- a-Si3N4 with an areal density of 4.3 per nm² for NH2 and 4.3 per nm² for NH, bis(ethylcyclopentadienyl)ruthenium adsorbed on a full inhibitor layer of butyltrihydroxysilane (bound by Si(nBu)(OH)3 + NH2* → SiC4H11O3* + NH3; 3.4 per nm²), 1.16 nm² supercell: r2SCAN+rVV10 (remark: one patch of a glass that a learned potential made; the slab has a lower form) shortest distance from the molecule's Ru to an inhibitor's H 2.86 Å, height of the precursor's Ru above the undisturbed layer's top heavy atom -0.1 Å, net Bader charge of the adsorbed molecule 0.05 e
- clean Cu(111), bis(cyclopentadienyl)ruthenium adsorbed on a full inhibitor layer of butylphosphonic acid (bound by BuPO3H2 → PC4H10O3* + ½ H2; 5.4 per nm²), 1.48 nm² supercell: r2SCAN+rVV10 shortest distance from the molecule's Ru to an inhibitor's H 3.09 Å, height of the precursor's Ru above the undisturbed layer's top heavy atom 3.4 Å, net Bader charge of the adsorbed molecule 0.01 e
- amorphous SiO2 with 4.1 OH per nm², RuO4 adsorbed on a full inhibitor layer of trimethoxy(propyl)silane (bound by Si(nPr)(OMe)3 + H* → SiC5H13O2* + CH4O; 2.8 per nm²), 1.45 nm² cell: r2SCAN+rVV10 (remark: one patch of a glass that a learned potential made; the slab has a lower form) shortest distance from the molecule's Ru to an inhibitor's H 2.96 Å, height of the precursor's Ru above the undisturbed layer's top heavy atom 0.2 Å, net Bader charge of the adsorbed molecule -0.06 e
- amorphous Al2O3 with 7.2 OH per nm², bis(ethylcyclopentadienyl)ruthenium adsorbed on a full inhibitor layer of aniline (bound by aniline + OH* → C6H6N* + H2O; 4.5 per nm²), less one molecule per cell,, 1.11 nm² cell: r2SCAN+rVV10 (remark: crowded by its periodic images; one patch of a glass that a learned potential made; the slab has a lower form) shortest distance from the molecule's Ru to an inhibitor's H 3.11 Å, height of the precursor's Ru above the undisturbed layer's top heavy atom 2.9 Å, net Bader charge of the adsorbed molecule 0.00 e
- clean TiN(100), (2,4-dimethylpentadienyl)(ethylcyclopentadienyl)ruthenium adsorbed on a full inhibitor layer of aniline (bound by aniline → C6H6N* + ½ H2; 4.5 per nm²), less one molecule per cell,, 1.78 nm² supercell: r2SCAN+rVV10 (remark: its electronic state is in doubt) shortest distance from the molecule's Ru to an inhibitor's H 3.07 Å, height of the precursor's Ru above the undisturbed layer's top heavy atom 2.3 Å, net Bader charge of the adsorbed molecule 0.00 e
- native oxide of Co metal (wurtzite CoO(0001) model, 5.7 bridging OH groups per nm²), bis(ethylcyclopentadienyl)ruthenium adsorbed on a full inhibitor layer of butanethiol (bound by BuSH + OH* → C4H9S* + H2O; 5.7 per nm²), less one molecule per cell,, 1.40 nm² supercell: r2SCAN+rVV10 shortest distance from the molecule's Ru to an inhibitor's H 3.17 Å, height of the precursor's Ru above the undisturbed layer's top heavy atom 2.6 Å, net Bader charge of the adsorbed molecule 0.01 e